DFT results

rev-vdW-DF2 predicts that SiH3(NMe2) adsorbed on Co(0001), with a full layer of H in fcc hollows (molecularly adsorbed at 1.19 per nm²) (remark: not checked against measurements) has an adsorption energy E_ads (negative = exothermic) of -0.50 eV. ωB97M-V//r2SCAN+rVV10 gives iPrOH adsorbed on bare wurtzite ZnO(10-10) (molecularly adsorbed at 0.75 per nm²) an adsorption energy E_ads (negative = exothermic) of -1.60 eV. rev-vdW-DF2//r2SCAN+rVV10 predicts that EtSH adsorbed on hydroxylated monoclinic ZrO2(-111), with 2.3 terminal OH, 2.3 bridging OH and 2.3 H2O per nm² (molecularly adsorbed at 0.75 per nm²) (remark: not checked against measurements) has an adsorption energy E_ads (negative = exothermic) of -0.81 eV. r2SCAN+rVV10 gives adsorbed CH4 on clean IrO2(110) (molecularly adsorbed at 0.83 per nm²) (remark: this method missed its lab check; the thin slab distorts) an adsorption energy E_ads (negative = exothermic) of -0.83 eV. r2SCAN+rVV10//rev-vdW-DF2 predicts that CH3 adsorbed on Al/Ir-terminated IrAl(110) precovered with 7.8 CH3 per nm² (1.02 nm² cell) (remark: the same calculation in rev-vdW-DF2 missed its lab check on clean surfaces) has an E_ads (negative if bound) of -1.02 eV and an E_ads − E_ads(clean surface), positive if weaker of 0.91 eV. rev-vdW-DF2 gives HCl* on NbSi2(10-12) (Si-terminated) with 9.1 Cl per nm² pre-adsorbed (simulation cell of 1.53 nm² in the surface plane) (remark: this method missed its lab check on clean surfaces; the surface itself rearranges; the layer rearranges into a lower form than its reference; the search may have missed a lower arrangement of the layer; may include a further rebuilding of the surface) an E_ads (negative if bound) of -0.16 eV and an E_ads − E_ads(clean surface), positive if weaker of 0.07 eV. RPBE//rev-vdW-DF2 predicts that CoCp(CO)2 adsorbed on Co/Si-terminated CoSi(100) precovered with 2.6 N(CH3)2 per nm² (1.56 nm² cell) (remark: the same calculation in rev-vdW-DF2 missed its lab check on clean surfaces; an adsorbed state may be short-lived) has an E_ads (negative if bound) of 0.12 eV and an E_ads − E_ads(clean surface), positive if weaker of 0.90 eV. r2SCAN+rVV10//rev-vdW-DF2 gives MoOCl* on Mo3Si(110) (Si-terminated) with 8.9 O per nm² pre-adsorbed (simulation cell of 1.35 nm² in the surface plane) (remark: the same calculation in rev-vdW-DF2 missed its lab check on clean surfaces; the surface itself rearranges; the layer rearranges into a higher form than its reference, and a lower one may exist; the layer has a lower arrangement that the search missed) an E_ads (negative if bound) of -4.99 eV and an E_ads − E_ads(clean surface), positive if weaker of 0.11 eV. HSE06-D3//r2SCAN+rVV10 gives WCl5/Si(111):Cl, with each top-layer Si bonded to a single Cl (molecularly adsorbed at 0.87 per nm²) (remark: not checked against measurements) an adsorption energy E_ads (negative = exothermic) of -0.49 eV. optB88-vdW//rev-vdW-DF2 predicts that NiCp2 adsorbed on Ni/Si-terminated NiSi(111) precovered with 5.2 Cl per nm² (1.54 nm² cell) (remark: the same calculation in rev-vdW-DF2 missed its lab check on clean surfaces; the layer rearranges into a higher form than its reference, and a lower one may exist; the search may have missed a lower arrangement of the layer) has an E_ads (negative if bound) of -1.30 eV and an E_ads − E_ads(clean surface), positive if weaker of 0.61 eV. optB88-vdW//rev-vdW-DF2 predicts that cyclo-CH2CH2CH2CH2CH2CH2CH2CH2 adsorbed on Rh(100) (remark: the same calculation in rev-vdW-DF2 missed its lab check) has an E_ads (negative if bound) of -0.99 eV and a ΔEf [CH4(g)/H2(g) reference] of 4.47 eV. r2SCAN+rVV10//rev-vdW-DF2 gives Mo(CH2CHCH2)4 adsorbed on CH2CHCH2-precovered Mo(110) with 2.9 CH2CHCH2 per nm² (simulation cell of 1.75 nm² in the surface plane) (remark: the same calculation in rev-vdW-DF2 missed its lab check on clean surfaces; the layer rearranges into a higher form than its reference, and a lower one may exist; the search may have missed a lower arrangement of the layer) an E_ads (negative if bound) of -1.22 eV. optB88-vdW//rev-vdW-DF2 predicts that Al(CH3CH(CH2)CH3)2(CH3) adsorbed on Al-terminated D023-ZrAl3(110) (remark: the same calculation in rev-vdW-DF2 missed its lab check; some starts fell apart, so it may be short-lived) has an E_ads (negative if bound) of -1.46 eV and a formation energy (reference species: Al(s), CH4(g), H2(g)) of 4.22 eV. RPBE//rev-vdW-DF2 predicts that atomic Cl adsorbed on Si-terminated NiSi2(111) precovered with 5.2 Cl per nm² (1.15 nm² cell) (remark: the same calculation in rev-vdW-DF2 missed its lab check on clean surfaces) has an E_ads (negative if bound) of -2.88 eV and an E_ads − E_ads(clean surface), positive if weaker of 0.34 eV. ωB97M-V//r2SCAN+rVV10 predicts that SiH2Cl2 on OH/H-terminated GaN(10-10), one OH per top Ga and one H per top N (molecularly adsorbed at 1.01 per nm²) (remark: not checked against measurements; at best metastable, as a reacted form is lower in r2SCAN+rVV10) has an adsorption energy E_ads (negative = exothermic) of -0.82 eV. rev-vdW-DF2 predicts that adsorbed AlH2(CH2CHCH2) on Al-terminated Ni2Al3(10-11) (remark: this method missed its lab check) has an E_ads (negative if bound) of -2.66 eV and a formation energy (reference species: Al(s), CH4(g), H2(g)) of 1.44 eV. vdW-DF2 gives B2H6 adsorbed on the bare (111) facet of Al (molecularly adsorbed at 0.91 per nm²) (remark: the same calculation in r2SCAN+rVV10 missed its lab check) an adsorption energy E_ads (negative = exothermic) of -0.22 eV. r2SCAN+rVV10//rev-vdW-DF2 gives (CH3)2NNH2 adsorbed on Pt(111) (remark: the same calculation in rev-vdW-DF2 missed its lab check) an E_ads (negative if bound) of -1.99 eV and an E_form (ref. CH4(g), NH3(g), H2(g)) of 1.76 eV. optB88-vdW//rev-vdW-DF2 predicts that HfF3 on the Hf/N-terminated (100) surface of HfN (remark: the same calculation in rev-vdW-DF2 missed its lab check) has an E_ads (negative if bound) of -3.79 eV and a formation energy (reference species: Hf(s), HF(g), H2(g)) of -7.26 eV. RPBE-D3//r2SCAN+rVV10 gives dicobalt hexacarbonyl tert-butylacetylene adsorbed on Ge(100)-(2×1), with one OH and one H on each dimer, and every OH on the same side of the row (molecularly adsorbed at 0.78 per nm²) (remark: not checked against measurements) an adsorption energy E_ads (negative = exothermic) of -0.73 eV. RPBE//rev-vdW-DF2 predicts that AlH3(N(CH3)3) adsorbed on Al-terminated θ-CuAl2(001) precovered with 3.3 (Cp) per nm² (simulation cell of 1.83 nm² in the surface plane) (remark: the same calculation in rev-vdW-DF2 missed its lab check on clean surfaces; the surface itself rearranges; an adsorbed state may be short-lived; the search may have missed a lower arrangement of the layer) has an E_ads (negative if bound) of 0.25 eV. r2SCAN+rVV10//rev-vdW-DF2 predicts that an adsorbed F atom on the Si-terminated TaSi2(10-12) surface precovered with 3.9 Cl atoms/nm² (simulation cell of 1.53 nm² in the surface plane) (remark: the same calculation in rev-vdW-DF2 missed its lab check on clean surfaces) has an E_ads (negative if bound) of -5.28 eV and an E_ads − E_ads(clean surface), positive if weaker of -0.35 eV. vdW-DF2 predicts that enolic hexafluoroacetylacetone on pristine titanium(0001) (molecularly adsorbed at 0.84 per nm²) (remark: the same calculation in r2SCAN+rVV10 missed its lab check; at best metastable, as a reacted form is lower in r2SCAN+rVV10) has an adsorption energy E_ads (negative = exothermic) of -4.25 eV. r2SCAN+rVV10//rev-vdW-DF2 predicts that SiH3CH3 adsorbed on Si-terminated C54-TiSi2(111) precovered with 8.8 Br per nm² (1.36 nm² cell) (remark: the same calculation in rev-vdW-DF2 missed its lab check on clean surfaces; the surface itself rearranges; an adsorbed state may be short-lived; the layer has a lower arrangement that the search missed; the search may have missed a lower arrangement of the layer; may include a further rebuilding of the surface; the layer is metastable) has an E_ads (negative if bound) of -0.27 eV.